Calculated properties

In<sub>5</sub>Ti<sub>2</sub> (P4/mbm), (100) slab, 14.9-Å-thick slab | r²SCAN+rVV10 | density of electronic states g(E) within roughly 0.2 eV on either side of the Fermi level: 0.815 states/eV per atom
ZrLiCsF<sub>6</sub> (P312) | BEEF-vdW | direction-averaged hole mass m<sub>h</sub> (harmonic mean): 2.812 m_0
B<sub>2</sub>AsP (P-4m2) | HSE06 | computed energy gap: 1.8 eV
Cu<sub>4</sub>Nb<sub>5</sub>Si<sub>4</sub> (I4/m), Au substitutional on Cu, 12.5% Au doping | r2SCAN | density of electronic states g(E) within roughly 0.4 eV on either side of the Fermi level: 0.328 states/eV per atom
delta-MoN (P63mc) | rev-vdW-DF2 | density of electronic states g(E) within roughly 0.4 eV on either side of the Fermi level: 0.388 states/eV per atom
Sc5CoNi4 (P4/mmm), (110) surface, 6.6 Å film | HSE06 | computed energy gap: 0.0 eV
Mg3SSe2 (Cc), (010) surface, 6.2 Å film | TASK | ionization energy: 6.2 eV
Sn<sub>2</sub>InCu<sub>2</sub>Ag<sub>3</sub> (Pm) | HSE06 (remark: doubtful: it relaxed to a cell whose proportions differ from the given one's by over 8%) | density of electronic states g(E) within roughly 0.4 eV on either side of the Fermi level: 0.252 states/eV per atom
Fe<sub>3</sub>La<sub>2</sub> (P-3m1), (10-10) slab, 3.5-Å-thick slab | PBEsol+SOC | WF: 3.5 eV
Pd<sub>2</sub>ZrMg, thin film exposing the (110) face, thickness ≈ 9 Å | LDA | computed energy gap: 0.0 eV
lithium niobite (R3m) | HISS+SOC | computed minimum direct band gap: 2.704 eV
Bi<sub>3</sub>Sr<sub>5</sub> (P6<sub>3</sub>/mcm), Ge substitutional on Bi, substitution level 1/12 | r2SCAN | a-axis length: 9.716 Å | c-axis lattice parameter: 7.532 Å | average of the 11 shortest interatomic distances from the doping site: 3.645 Å | relative change in volume per atom: -0.893 %
HfMgAs<sub>2</sub> (R-3m), (11-20) slab, 7.6-Å-thick slab | r2SCAN | computed energy gap: 0.6 eV
Be2ZnCdSi4P8 (C2) | r2SCAN | average volume per atom: 19 A^3/atom
Sr3Ga2Al2 (C2/m), Tl substituting for Al, 1 in 8 | PBEsol | substitutional energy: -0.1 eV
InSbS (Cm) | HSE12 | computed minimum direct band gap: 1.832 eV | direction-averaged hole mass m<sub>h</sub> (harmonic mean): 0.518 m_0